DFT results

Formula  Case  Functional  Remark  Work function of the uncoated surface [eV]
(111) face of bare iridium  ordered monolayer of the alkyne C6H10 (R-C≡CH → RCC* + ½ H2, R = butyl), 4.49 molecules/nm², 2 per cell  r2SCAN+rVV10 on rev-vdW-DF2 geometries  not checked against measurements  5.64